- Al(C$_2$H$_5$)Cl$_2$/D0_23-ZrAl$_3$(110) (Al-terminated): RPBE//rev-vdW-DF2 (remark: the same calculation in rev-vdW-DF2 missed its lab check) adsorption energy ΔE$_{ads}$ (exothermic negative) -1.05 eV, energy of formation from Al(s), CH$_4$(g), HCl(g) and H$_2$(g) -1.54 eV
- gas-phase ion-pair formation e⁻ + GeMe3(NiPr2) → GeMe2(NiPr2)⁺ + CH3⁻ + e⁻: PBE0-D3(BJ)//ωB97X-D3(BJ) (remark: not checked against measurements) E$_{th}$ (thermochemical, 0 K) 8.71 eV
- H-terminated Ge(111), reaction SiH3CH3(g) + H* → SiH2CH3* + H2(g) (exchange with a surface group; the two bonds swap partners) at a surface Ge atom, A = 1.25 nm² per surface cell: ωB97M-V//r²SCAN+rVV10 with a CCSD(T) cluster correction (remark: not checked against measurements) precursor-state adsorption energy before reaction (negative = bound) -0.23 eV, reaction energy ΔE, separated reactants → separated products -0.36 eV, reaction energy excluding product desorption (separated reactants to adsorbed products) -0.41 eV, E$_{des}$ of the gaseous product 0.04 eV
- non-crystalline Ga$_2$O$_3$, O atom (bonded to 3 Ga; 2.72 Å from the defect) at an O vacancy (charge +2; the missing O was bonded to 2 Ga; nearest metals Ga at 2.5 Å, Ga at 2.9 Å, Ga at 3.2 Å, Ga at 3.4 Å and Ga at 3.6 Å): HSE06 on r²SCAN geometries (remark: such values missed their lab check; a learned potential made the glass; includes a lasting rearrangement of the glass) C_Q (e²qQ/h) of ¹⁷O 7.18 MHz
- perovskite-phase CaTiO$_3$ with 1 indium substituted for titanium and 1 hydrogen interstitial for every 8 formula units, most stable configuration found, fully relaxed, P1 symmetry, pseudocubic a ≤ b ≤ c, clamped single-domain values at 0 K: DFT (PBEsol) (remark: the same calculation in r2SCAN+rVV10 missed its lab check; the cell is polar, so this may be a frozen ferroelectric's response; r2SCAN+rVV10 overestimates undoped CaTiO3's permittivity) average static permittivity ⟨ε$_s$⟩ 96.9, static ε$_r$ (E ∥ a) 70.8, ε$_b$(0) 175, c-axis static dielectric constant 45.2
- H-covered Si(110) surface, apart from the reacting sites, reaction CH3* + H* → CH4(g) (recombinative desorption) at two top atoms that face each other across a trough (Si-CH3 and Si-H), A = 1.25 nm² per surface cell: rev-vdW-DF2//r²SCAN+rVV10 (remark: r2SCAN+rVV10 missed its lab check on barriers) E$_{act}$, measured from the start of the reaction coordinate 2.77 eV, activation energy of the reverse reaction starting from the adsorbed products 0.88 eV
- hexagonal 4H-SiC(11$\bar{2}$0), initially bare, with I adsorbed at 1.9 per nm², surface area of 1.07 nm² per cell: r²SCAN+rVV10 (remark: from a provisional projection) mean ICOHP of the intact C–Si back bonds before modification, for surface C bonded to 1 I of the added atoms -8.53 eV, back-bond strength as mean ICOHP after modification, intact C–Si bonds of surface C bonded to 1 added I -7.08 eV
- the reaction MoO2(acac)2* → MoO2(CH3C(O)CHC(CH2)O)(acac)* + H* on Mo(321) precovered with 5.4 Si per nm², 1.67 nm² cell, acac: acetylacetonate: optB88-vdW//rev-vdW-DF2 (remark: the same calculation in rev-vdW-DF2 missed its lab check on clean surfaces' barriers; the clean surface was searched harder than the layer; it binds differently on the clean surface) ΔE$_a$,app (covered − clean), with gas-phase reference states 2.94 eV
- non-crystalline Ta$_2$O$_5$ carrying 4.7 OH per nm² of surface, surface O atom (bonded to Ta, and to Zr of the adsorbate; 1.0 Å below the adsorbate-free surface's top heavy atom) beside the adsorbed product of the step O-Zr(C5H5)(NMe2)2* + H2O → O-Zr(C5H5)(NMe2)(OH)* + HNMe2 (earlier: ZrCp(NMe2)3 binds at O-H and loses NMe2 as HNMe2), surface coverage 0.79 nm⁻²: PBEsol ΔSCF on r²SCAN+rVV10 geometries (remark: its lab check passed, but had no case like this; one small patch, and a learned potential made the glass; the surface is metastable, as it has a lower form; the product may have lower forms) O 1s core-level binding energy (CLBE, from the surface's pre-adsorption vacuum level, aligned to one measured peak) 534.76 eV, O 1s core-level shift with respect to the substrate line -0.58 eV
- alpha-quartz germanium(IV) oxide (space group P3$_1$21), Zn$_{\mathrm{i}}$ migration, path: the lowest for long-range travel along one line, charge +2: HSE06 hybrid DFT (remark: not checked against measurements) migration energy 0.21 eV
- SiH(NMe2)3 adsorbed on hydroxylated bixbyite In2O3(111), with 3.4 bridging OH per nm², molecular adsorbate, areal density 0.56 nm⁻²: ωB97M-V//r²SCAN+rVV10 (remark: not checked against measurements; at best metastable, as a reacted form is lower in r2SCAN+rVV10) adsorbate binding energy E$_b$ (more negative = stronger binding) -1.21 eV
- uncovered (0001) face of ruthenium, O atom (bonded to C) of intact adsorbed Co(CO)3(NO), surface coverage 0.99 nm⁻²: r²SCAN on r²SCAN+rVV10 geometries (remark: partly dissociated, with a bond stretched by over 18%; a charge-transfer final state, so the main line may lie higher) atoms-in-molecules (AIM) charge on O with the core vacancy present and its charge counted -0.70 e, adsorbate's uptake of Bader electrons in response to core ionisation (overstates the charge transfer) 0.88
- θ-aluminum(III) oxide, interstitial ruthenium atom (Ru$_{\mathrm{i}}$), in the energetically most favorable arrangement on its migration route: DFT (PBEsol) (remark: the supercell may bias an open shell's anisotropy; not checked against measurements) lowest principal value of the defect elastic dipole, q = +1, Fermi energy at the valence-band maximum (expansion positive) 4.0 eV, intermediate principal value of the elastic dipole tensor (positive = expansive) for charge state +1, Fermi level at the VBM 18.3 eV, highest elastic dipole principal value for the defect with charge +1, Fermi level at the top of the valence band (expansion positive) 27.9 eV
- A-type lanthanum sesquioxide, iron substituting for lanthanum (FeLa), net magnetization 5 μB (q = 0), 4 μB (q = -1): HSE06 hybrid DFT (remark: the host also self-traps holes; such energies were too low in their lab check) photon energy of vertical emission on hole capture at charge -1, if radiative 1.30 eV, vertical optical transition energy for hole ionization at q = 0 4.42 eV
- gaseous SiCl(NCO), name: chloro(isocyanato)silicon: binary-encounter-Bethe (BEB) theory on Hartree-Fock orbitals with an ωB97M-V threshold (remark: this method missed its lab check) peak electron-impact TICS 9.86 Å²
- SiMe4 adsorbed on bare β-Si3N4(0001), coverage 0.67 per nm², intact: rev-vdW-DF2//r²SCAN+rVV10 (remark: not checked against measurements; the surface is metastable, as it has a lower form; at best metastable, as a reacted form is lower in r2SCAN+rVV10) adsorbate binding energy E$_b$ (more negative = stronger binding) -1.04 eV